Computed values

formula; space group; case; theory; IP (DD-RSH-CAM) [eV]; electron affinity χ calculated with DD-RSH-CAM [eV]
AgAlTe2; I-42d; (110) surface; DD-RSH-CAM, with the vacuum from r2SCAN; 5.84; 3.29
vacancy-ordered double perovskite Cs2PdBr6; Fm-3m; (111) surface; DD-RSH-CAM, with the vacuum from r2SCAN; 7.50; 4.71